First-principles data

formula	space group	functional	theoretical band gap [eV]
Ba₂RuN₂	I4/mmm	DFT (LDA)	0.0